The reaction Si-H* + Hf(NEtMe)4 → Si-NEtMe* + HfH(NEtMe)3 (ligand's swap with surface hydrogen) on Si(100)-(2×1), with one H on each dimer atom (1.18 nm² cell) was studied in rev-vdW-DF2//r2SCAN+rVV10 (remark: not checked against measurements), where its energetic span of the reaction path, desorption included (largest rise from any state to a later one) equals 1.20 eV.